Q: What does r2SCAN+rVV10 give for the band of the Si-O stretch of OH bonded to Hf and Si (one mode per cell) at the reacting site before the step O-H* + O-HfBr3* → (O)2HfBr2* + HBr (earlier: HfBr4 binds at O-H and loses Br as HBr) on amorphous SiO2 with a surface OH density of 4.1 nm⁻² (1.5 nm² cell) (remark: such values missed their lab check in r2SCAN+rVV10; one small patch, and a learned potential made the glass)?
A: The harmonic normal-mode frequency is 844 cm⁻¹.

Task: estimate the r²SCAN result for a Zn atom (bonded to 4 O; 2.99 Å from the defect) at an O vacancy holding two H (charge +2; as one H on metal and a hydroxyl; the missing O was bonded to 2 In and 2 Zn; nearest metals In at 2.1 Å, Zn at 2.1 Å, Zn at 2.4 Å, In at 2.8 Å and Zn at 3.0 Å) in In-Zn-O in the amorphous phase (In:Zn at. ratio 1:2) (remark: not checked against measurements; a learned potential made the glass; without the cell's charged background, about 0.2 eV higher per unit of positive charge; with the core hole its sign may differ).
Answer: initial-state contribution to the Zn 1s binding energy shift from the average over Zn atoms in the defect-free film 0.23 eV and initial-state chemical shift of the Zn 1s XPS binding energy from the same atom's defect-free value -0.10 eV

Task: estimate the binary-encounter-Bethe (BEB) theory on G0W0 levels//ωB97X-D3(BJ) result for gaseous Ge(OMe) (name: methoxogermanium) (remark: not checked against measurements).
Answer: E(σ_max) for electron-impact ionization 67 eV

Q: What does HSE06 on r2SCAN geometries give for a Zn atom (bonded to 4 O; 3.07 Å from the defect) at an O vacancy (charge 0; the missing O was bonded to 2 Ga and 1 Zn; nearest metals Zn at 1.5 Å, Ga at 1.8 Å, Ga at 2.1 Å, Zn at 3.1 Å and Zn at 3.3 Å) in amorphous indium gallium zinc oxide with an atomic ratio of In:Ga:Zn = 1:1:2 (remark: such values missed their lab check; a learned potential made the glass; includes a lasting rearrangement of the glass)?
A: The QCC C_Q for Zn-67 is -17.9 MHz.

Task: estimate the ωB97M-V with measured sublimation enthalpies and rev-vdW-DF2's formation energy of the solid result for formation of solid TiSi2 from gaseous Ti(N(CH3)2)4 and 2 SiH4 with 4 HCN, 6 H2 and 4 CH4 as gaseous by-products (remark: this method missed its lab check).
Answer: reaction enthalpy at 298 K 2.72 eV

Q: What does harmonic transition-state theory on rev-vdW-DF2 give for the reaction SiH3N(CH3)2* → N(CH3)2* + SiH3* on Ru/Si-terminated CsCl-type RuSi(110) precovered with 3.1 PF3 per nm² (0.97 nm² cell) (remark: this method missed its lab check on clean surfaces' barriers; the surface itself rearranges; no saddle was found on the path; may be too fast, as any rise to the separated fragments isn't counted)?
A: The log10(kf/s⁻¹) at 200 °C is 1.9, the log10(kf/s⁻¹) at 300 °C is 3.8, the log10(kf/s⁻¹) at 400 °C is 5.1 and the log10 of the probability of reaction per impinging gas molecule at 300 °C, provided the layer does not block it is -1.3.

Task: estimate the HSE06 ΔSCF on r2SCAN+rVV10 geometries result for a Ga atom (in C2H6Ga; bonded to 2 C, and to 2 O of the surface) of the adsorbed product of the step O-H* + GaMe3 → O-GaMe2* + CH4 on hydroxyl-covered m-ZrO2(-111) with terminal OH at 2.3/nm², bridging OH at 2.3/nm² and H2O at 2.3/nm² (coverage 0.75 per nm²) (remark: not checked against measurements; the product may have lower forms).
Answer: chemical shift of the Ga 2p3/2 binding energy referenced to Ga bonded to 3 C in trimethylgallium (TMG) vapor -1.40 eV

Task: estimate the r²SCAN result for amorphous LaAlO3 with one added Rh atom (charge 0, mean over cells' lowest sites) (remark: a learned potential made the glass).
Answer: electrons lost by Rh according to Bader charge analysis -0.03 e and net spin moment 1 Bohr magnetons